Computed values

missing W atom near the interface between an amorphous HfO2 overlayer and monolayer WS2, distance 3.1 Å from interface 2 into the WS2 monolayer, site bonded to 6 S atoms / HSE06+D3(BJ) (remark: one site in one model; this method missed its lab check) / Fermi contact coupling of 33S at the atom carrying the most spin, charge state +3 22.2 MHz
near-interfacial V_O defect with one S atom added, a-HfO2 on a-In2O3, in the amorphous HfO2, 0.0 Å away from interface 1 / DFT-HSE06 (remark: one site in one model; this method missed its lab check) / Fermi contact coupling of 33S at the atom carrying the most spin, charge state +1 84.7 MHz